compound, theory, result
Ag(111)–MoB(110) interface, r²SCAN+rVV10, work of separation 2.30 J m⁻²; work of adhesion (limited to the metal's work of cohesion) 2.30 J m⁻²; angle of contact 31 deg; equilibrium interfacial distance d0 1.91 Å
P63mc CdSe(11-20) on Fm-3m MgS(100), r²SCAN+rVV10, work of separation 0.37 J m⁻²; shortest distance across the interface 2.77 Å; interface dipole potential 0.43 eV